Calculated properties

* (Si, C)-codoped zb-Al0.75Sc0.25N (Si on 8.33% of cation sites, C on 8.33% of anion sites), σ = 0, single SQS configuration, Al32Sc12Si4C4N44: r2SCAN+rVV10 volume/cation 22.61 Å3
* layered hexagonal ZnO alloyed with Ca (16.7% of the cation sublattice), flat layers imposed, σ = 0, single SQS configuration, Zn40Ca8O48: r2SCAN+rVV10 volume/cation 23.86 Å3, c-to-a ratio 1.295
* polar orthorhombic (Pca21) Hf0.75Zr0.25O2 with Sr on 3.12% of the cation sites and compensating vacancies on 1.56% of the O sites, zero stress, single Hf23Zr8SrO63 SQS, lowest-energy unconstrained switching path found, 32 f.u. reversed: r2SCAN+rVV10 volume per cation at the transition state 33.33 Å3, calculated electronic band gap (at the transition state) 4.19 eV
* layered hexagonal ZnS alloyed with Mg (50% of the cation sublattice), flat layers imposed, σ = 0, single SQS configuration, Zn24Mg24S48: r2SCAN+rVV10 volume/cation 40.18 Å3, c-to-a ratio 1.331
* wurtzite AlN with Mg on 16.7% of the cation sites and Si on 16.7% of the cation sites, (0001) film at -3% biaxial strain, one quasi-random Al32Mg8Si8N48 cell, uniform polarization reversal through the layered hexagonal structure: r2SCAN+rVV10 volume per cation at the transition state 19.40 Å3, lattice parameter ratio c/a of the transition-state structure 1.622, calculated electronic band gap (at the transition state) 3.35 eV
* N-doped antipolar Pbca ZrO2 (3.12% of anion sites) with charge-compensating vacancies on 1.56% of the O sites, in its most stable orientation for a coherent match to the (001) plane of the polar polymorph under 0% biaxial strain, Zr32O61N2 supercell: r2SCAN+rVV10 volume/cation 33.96 Å3, average in-plane stress (positive = tensile, negative = compressive) 1.5 GPa
* ferroelectric orthorhombic ZrO2 (space group Pca21) with 3.12% of the anion sites occupied by Se, homogeneous switching via polar/spacer layer exchange, stress-free Zr32O62Se2 cell: r2SCAN+rVV10 volume per cation at the transition state 35.58 Å3, calculated electronic band gap (at the transition state) 2.39 eV
* polar Pca2₁ HfO2 with cation-site Al and anion-site H fractions of 6.25% and 3.12% respectively, zero stress, single Hf30Al2O62H2 SQS, lowest-energy unconstrained switching path found, 32 f.u. reversed: r2SCAN+rVV10 volume per cation at the transition state 32.95 Å3, calculated electronic band gap (at the transition state) 4.91 eV
* calcium-doped wurtzite ZnO (8.33% of cation sites), (0001) thin film, +1% epitaxial strain, one Zn44Ca4O48 SQS supercell, lowest unconstrained path found for ferroelectric switching of 48 f.u.: r2SCAN+rVV10 volume per cation at the transition state 24.55 Å3, lattice parameter ratio c/a of the transition-state structure 1.572, calculated electronic band gap (at the transition state) 1.46 eV
* layered hexagonal GaN co-doped with 16.7 cat% Be and 16.7 cat% Hf, held flat, σ = 0, single SQS configuration, Ga32Be8Hf8N48: r2SCAN+rVV10 volume/cation 22.30 Å3, c-to-a ratio 1.437
* wurtzite GaN with 8.33% Be and 8.33% Ti on the cation sublattice, zero stress, single Ga40Be4Ti4N48 SQS, lowest-energy unconstrained switching path found, 48 f.u. reversed: r2SCAN+rVV10 volume per cation at the transition state 22.69 Å3, lattice parameter ratio c/a of the transition-state structure 1.638, calculated electronic band gap (at the transition state) 2.16 eV
* indium-doped wurtzite GaN (8.33% of cation sites), (0001) thin film, +3% epitaxial strain, one Ga44In4N48 SQS supercell, lowest unconstrained path found for ferroelectric switching of 48 f.u.: r2SCAN+rVV10 volume per cation at the transition state 24.52 Å3, lattice parameter ratio c/a of the transition-state structure 1.571, calculated electronic band gap (at the transition state) 1.67 eV
* polar orthorhombic (Pca21) HfO2 with Sc on 6.25% of the cation sites and compensating vacancies on 1.56% of the O sites, (111) film with εxx = εyy = -3% in the film plane, one Hf30Sc2O63 SQS supercell, homogeneous reversal, former spacer layers carrying the polarization afterwards and former polar layers acting as spacers: r2SCAN+rVV10 volume per cation at the transition state 32.53 Å3, calculated electronic band gap (at the transition state) 4.24 eV
* polar orthorhombic (Pca21) HfO2 with uncompensated vacancies on 3.12% of the O sites, (001) film at +2% biaxial strain, Hf32O62 cell, uniform polarization reversal with the polar and spacer layers swapping roles: r2SCAN+rVV10 volume per cation at the transition state 34.22 Å3, calculated electronic band gap (at the transition state) 1.60 eV
* layered hexagonal Al0.75Sc0.25N co-doped with 4.17 cat% Zn and 4.17 cat% Hf, held flat, σ = 0, single SQS configuration, Al32Sc12Hf2Zn2N48: r2SCAN+rVV10 volume/cation 21.73 Å3, c-to-a ratio 1.256
* polar orthorhombic (Pca21) Hf0.5Zr0.5O2 with Ba on 3.12% of the cation sites and compensating vacancies on 1.56% of the O sites, (111) film with εxx = εyy = -1% in the film plane, one Zr16Hf15BaO63 SQS supercell, homogeneous reversal, former spacer layers carrying the polarization afterwards and former polar layers acting as spacers: r2SCAN+rVV10 volume per cation at the transition state 33.87 Å3, calculated electronic band gap (at the transition state) 4.35 eV
* antipolar orthorhombic (Pbca) ZrO2 with La on 9.38% of the cation sites and V on 9.38% of the cation sites, stress-free, one quasi-random Zr26La3V3O64 cell: r2SCAN+rVV10 volume/cation 34.29 Å3
* wurtzite AlN with silicon substituted on 6.25% of cation sites and a compensating cation-vacancy concentration of 2.08% of cation sites, (0001) thin film, -2% epitaxial strain, one Al44Si3N48 SQS supercell, lowest unconstrained path found for ferroelectric switching of 48 f.u.: r2SCAN+rVV10 volume per cation at the transition state 20.36 Å3, lattice parameter ratio c/a of the transition-state structure 1.686, calculated electronic band gap (at the transition state) 3.47 eV
* non-polar orthorhombic (Pbcn) Hf0.5Zr0.5O2 with Sr on 3.12% of the cation sites and Ta on 6.25% of the cation sites, stress-free, one quasi-random Zr15Hf14Ta2SrO64 cell: r2SCAN+rVV10 volume/cation 36.63 Å3
* cation-codoped polar orthorhombic ZrO2 containing Zn (3.12% of cation sites) and Mo (3.12% of cation sites), 0 GPa, one Zr30ZnMoO64 quasirandom supercell, spatially uniform +P to −P switching, tetragonal pathway: r2SCAN+rVV10 volume per cation at the transition state 34.02 Å3, calculated electronic band gap (at the transition state) 2.49 eV
* cubic zinc-blende ZnO with La substituted on 12.5% of the cation sites and 6.25% of the cation sites left vacant for charge compensation, σ = 0, single SQS configuration, Zn39La6O48: r2SCAN+rVV10 volume/cation 24.30 Å3
* layered hexagonal AlN co-doped with 4.17 cat% Be and 4.17 cat% Ti, held flat, σ = 0, single SQS configuration, Al44Be2Ti2N48: r2SCAN+rVV10 volume/cation 19.37 Å3, c-to-a ratio 1.266
* polar orthorhombic (Pca21) ZrO2 with Nd on 6.25% of the cation sites and compensating vacancies on 1.56% of the O sites, (111) thin film, 0% epitaxial strain, one Zr30Nd2O63 SQS supercell, lowest unconstrained path found for ferroelectric switching of 32 f.u.: r2SCAN+rVV10 (remark: 4f levels left out) volume per cation at the transition state 34.40 Å3, calculated electronic band gap (at the transition state) 4.01 eV
* antipolar orthorhombic (Pbca) Hf0.5Zr0.5O2 doped with 6.25 cat.% Sn, epitaxial constraint: polar phase (001), biaxial strain 0%, orientation of lowest energy for this phase, 1 SQS, Hf15Zr15Sn2O64: r2SCAN+rVV10 volume/cation 33.17 Å3, average in-plane stress (positive = tensile, negative = compressive) -0.3 GPa
* rock salt ZnO with Li on 25% of the cation sites and Y on 25% of the cation sites, stress-free, one quasi-random Zn24Li12Y12O48 cell: r2SCAN+rVV10 volume/cation 21.55 Å3
* Zn0.67Mg0.33O:Al with compensating cation vacancies, layered hexagonal with the layers fixed flat, cation-site fractions 8.33% Al and 4.17% vacant, σ = 0, single SQS configuration, Zn26Mg16Al4O48: r2SCAN+rVV10 volume/cation 21.71 Å3, c-to-a ratio 1.264
* cation-codoped polar orthorhombic ZrO2 containing Al (6.25% of cation sites) and Ta (6.25% of cation sites), biaxially strained (-2%) (001) film, single Zr28Al2Ta2O64 SQS, coherent polarization reversal, O-crossing path through Pbcm (cation planes traversed): r2SCAN+rVV10 volume per cation at the transition state 32.20 Å3, calculated electronic band gap (at the transition state) 3.96 eV
* ferroelectric orthorhombic ZrO2 (space group Pca21) with 6.25% of the anion sites occupied by S, stress-free Zr32O60S4 supercell, lowest-barrier unconstrained polarization reversal pathway found in 32 f.u.: r2SCAN+rVV10 volume per cation at the transition state 35.01 Å3, calculated electronic band gap (at the transition state) 2.83 eV
* (Sr, W):ZrO2, antipolar orthorhombic Pbca, Sr/(all cations) = 6.25%, W/(all cations) = 6.25%, σ = 0, single SQS configuration, Zr28Sr2W2O64: r2SCAN+rVV10 volume/cation 34.06 Å3
* cation-codoped polar orthorhombic ZrO2 containing La (6.25% of cation sites) and Nb (6.25% of cation sites), (001) thin film, in-plane biaxial strain +2%, one Zr28La2Nb2O64 quasirandom supercell, homogeneous ferroelectric switching with the path passing through the tetragonal polymorph: r2SCAN+rVV10 (remark: the tetragonal structure is no minimum here, so the path may pass by others) volume per cation at the transition state 35.59 Å3, calculated electronic band gap (at the transition state) 3.76 eV
* zinc blende Al0.75Sc0.25N co-doped with 8.33% Zn and 8.33% Zr on the cation sites, σ = 0, single SQS configuration, Al28Sc12Zr4Zn4N48: r2SCAN+rVV10 volume/cation 23.67 Å3
* wurtzite Al0.67Sc0.33N with 4.17% Ca and 4.17% Hf on the cation sublattice, stress-free, single Al28Sc16Hf2Ca2N48 special quasirandom structure, collective polarization reversal through the hexagonal-BN-like intermediate: r2SCAN+rVV10 volume per cation at the transition state 22.92 Å3, lattice parameter ratio c/a of the transition-state structure 1.290, calculated electronic band gap (at the transition state) 1.90 eV